First-principles data

At the B2GP-PLYP-D3(BJ)//ωB97X-D3(BJ) level, the gas-phase dissociation NHEt → CH2=NH + CH3 (parent molecule: ethylaminyl radical) (remark: not checked against measurements) shows a 0 K bond dissociation energy of 0.84 eV.
According to r2SCAN-D4//ωB97X-D3(BJ), the gas-phase dissociation AlH2(OH) → AlH2 + OH (remark: not checked against measurements) has a 0 K bond dissociation energy of 5.34 eV.
According to ωB97M-V//ωB97X-D3(BJ), the gas-phase dissociation AlHEt → AlEt + H (remark: not checked against measurements) has a 0 K bond dissociation energy of 1.88 eV.
According to ωB97M-V//ωB97X-D3(BJ), WOF₄(AsH₃) → WOF₃(AsH₃) + F (gas phase) (remark: not checked against measurements) has a 0 K bond dissociation energy of 5.05 eV.